First-principles data

## ZrMoGeSi$_3$ (#38)
DFT-PBE results
electronic density of states near the Fermi level (within about 0.2 eV): 0.399 states/eV per atom

## WSbI (P-6m2), at 1.5 GPa
rev-vdW-DF2 results
atomic volume: 23.5 A^3/atom

## Ga$_2$AsCl (#187)
rev-vdW-DF2 results
atomic volume: 30.6 A^3/atom

## TiCoSi (P-62m), +1.5% uniaxial strain along [0001]
DFT-PBEsol results
mean strain normal to the load axis: -0.471 %

## CoPdPt$_2$Ge$_2$Si$_2$ (#107), +1% equibiaxial strain in (001)
DFT-PBEsol results
perpendicular strain ε$_⊥$ along the (001) normal: -0.735 %

## Y$_5$AsSe$_3$Te$_3$ (#156)
DFT (LDA) results
atomic volume: 27.3 A^3/atom

## Sn$_4$GeSiO$_8$ (#156)
DFT-PBE results
m$_h$* (harmonic average over directions): 0.966 mₑ

## SnSi$_2$Ge$_3$ (#156), uniaxially strained by -1% along [0001]
DFT (LDA) results
energy difference ΔE with respect to the unstrained lattice: 1.035 meV per atom
uniaxial tensile stress (negative in compression): -1.445 GPa

## IrAl$_3$ (#221)
PET-MAD-S 1.6 (machine-learned potential) results
Voigt–Reuss–Hill shear modulus: 61.31 GPa
Hill-averaged Young's modulus: 161.4 GPa
c$_{11}$: 234.9 GPa
c$_{12}$: 101.7 GPa
c$_{44}$: 58.02 GPa
Poisson's ratio ν$_H$ in the Hill approximation: 0.316

## Ti8C5 (R-3m), +3% biaxial strain in the (0001) plane
DFT-r2SCAN results
a-axis lattice constant: 6.311 Å
unit cell dimension c: 14.63 Å
density: 4.372 g/cm^3
average nearest-neighbor distance: 2.140 Å
shortest center-to-vertex distance in the C coordination polyhedron: 2.126 Å
maximum distance from C to its first-shell neighbors: 2.211 Å
observed: unstrained Ti8C5 (trigonal ordered, R-3m): a = 6.115, c = 14.9 Å

## Tl2MnGeTe4 (I-42m), +2.4% biaxial strain in the (001) plane
DFT-PBEsol results
calculated E$_g$: 0.15 eV

## InGa$_3$O$_6$ (#146)
DFT-PBEsol results
remark: doubtful: it includes the strain energy of another functional's geometry
heat of formation: -1.83 eV/atom